r²SCAN, harmonic predicts that TaZn5 [Cmmm] (element: Zn) has an RMS displacement of Zn along one axis at 298 K (r2SCAN) of 0.09 Å.